Computed values

C8H8ClNO6 in P-1 by r2SCAN+rVV10 → m_h at 2° to [100] 2.1 m_0, effective hole mass along a direction 5 degrees from the crystallographic b axis 39 m_0
K4P2S6 in P2_1/c by r2SCAN+rVV10 → m_h* along c 2.7 m_0, m*_h,b 8.4 m_0, m*_h,a 26 m_0
Wadsley–Roth Nb9O21(PO4) in I-4 by r2SCAN meta-GGA → hole effective mass in the ab plane 4.9 m_0, m_h* along c 2.2 m_0
HgCdPCl2 in C2/m by r2SCAN+rVV10 → m_h at 2° to [100] 0.53 m_0, m*_h,b 0.65 m_0, hole mass 2° off the ab-plane normal 6.8 m_0